Simulation summary

According to PET-OMat-S (machine-learned potential), CaLaNi4Ge2 in P-6m2, hexagonal (remark: without LO-TO splitting) has a highest zone-center phonon frequency of 256 cm-1.
At the r2SCAN+rVV10 level, Co at the Cu position in Cu6GaO8 in I4/mmm, tetragonal (substitution level 1/12) shows a largest spin moment on one atom of 1.289 μB.
At the hybrid DFT (HSE06) level, Ni at the Pd position in Pd2Cu2Sn in C2/m, monoclinic (substitution level 1/12) shows a density of states within about 0.4 eV of the Fermi level of 0.296 states/eV per atom.
According to DFT (r2SCAN), Cs4HBr3 in Cmmm, orthorhombic has a formation energy of -1.63 eV/atom.
At the PET-OMAD-S (machine-learned potential) level, neutral C in an interstitial position in Ni2Cu13 in P-1, triclinic (30-atom supercell, Cu-rich conditions) shows a formation energy of 2.10 eV.
At the PET-OMat-S (machine-learned potential) level, Co3IrGa4 in Pmmm shows an elastic Debye temperature of 333.7 K.
At the r2SCAN+SOC level, a HfRhGe(10-10) slab in P-62m, hexagonal (22.7 Å thick film) (remark: doubtful: it includes the strain energy of another functional's geometry) shows a surface energy of 2.38 J/m2.
At the hybrid DFT (HSE06) level, a neutral Br vacancy in KNaTeBr6 in P312, trigonal (supercell size: 27 atoms) shows a calculated gap between filled and empty levels of 1.581 eV, a net spin moment of the cell of 1 μB and a largest spin moment on one atom of 0.404 μB.
At the optB86b-vdW level, a neutral S vacancy (site 2 of 2) in Cd4S3Se in P-4m2, tetragonal (supercell size: 32 atoms) shows a calculated widest gap near the Fermi level of 1.325 eV and a calculated gap between filled and empty levels of 1.325 eV.
At the DFT (r2SCAN) level, a (010) film of TaW2Mo (about 11 Å thick (on the ordered crystal's own axes), with Ru for the outermost Mo) shows a density of states within about 0.2 eV of the Fermi level of 0.560 states/eV per atom.
At the DFT (r2SCAN) level, a KAgInCl6(100) slab in C2, monoclinic (10.4 Å thick film) shows a density of states within about 0.2 eV of the Fermi level of 0.564 states/eV per atom.
At the DFT (PBEsol) level, a Pt2NiAl4(10-10) slab in R-3m, rhombohedral (6.0 Å thick film) shows a surface energy of 1.84 J/m2.
According to MGGAC, CaNi4Si2 in I4/mcm, tetragonal has a calculated band gap of 0.00 eV.
At the rev-vdW-DF2 level, BaPdAgZn in R3m (remark: doubtful: it includes the strain energy of another functional's geometry) shows a formation energy of -0.40 eV/atom.
At the DFT (r2SCAN) level, a neutral As vacancy in CsCuAs in C2/m, monoclinic (supercell size: 36 atoms) shows a density of states within about 0.4 eV of the Fermi level of 0.505 states/eV per atom.
According to DFT (r2SCAN), a free-standing 2D crystal of HfSe2 has an electron affinity of 4.90 eV.
At the PBE0 level, CuCrGeS4 in C2/m shows a calculated widest gap near the Fermi level of 1.388 eV, a calculated gap between filled and empty levels of 1.388 eV and a largest spin moment on one atom of 2.936 μB.
According to DFT (r2SCAN), FeIr3 in P4/mmm, tetragonal has a density of states within about 0.4 eV of the Fermi level of 0.920 states/eV per atom and a largest spin moment on one atom of 3.211 μB.
According to PET-MAD-S 1.6 (machine-learned potential), an AgCu8(10-11) slab in R-3, rhombohedral (15.1 Å thick film) has a surface energy of 1.85 J/m2.
At the r2SCAN+SOC level, a SrGa5(11-20) slab in P6/mmm, hexagonal (4.6 Å thick film) (remark: doubtful) shows a density of states within about 0.2 eV of the Fermi level of 0.380 states/eV per atom.
According to DFT (PBEsol), a neutral Ga antisite on the Co site in AgCo2GaF8 in Cmmm, orthorhombic (supercell size: 24 atoms) (remark: not the ground state) has a net spin moment of the cell of 8.074 μB and a largest spin moment on one atom of 2.458 μB.
According to MVS, Ba2Pt3PdGa4 in C222, orthorhombic has a density of states within about 0.4 eV of the Fermi level of 0.515 states/eV per atom.
At the MACE-MPA-0 (machine-learned potential) level, Pb3Sn3Te5Se in C2/m shows a transverse speed of sound in a polycrystal of 1.688 km/s and an elastic Debye temperature of 174.2 K.
At the DFT-LDA level, S substituting for Se in a sheet of Si2Se (1 in 16) shows a work function of 4.63 eV.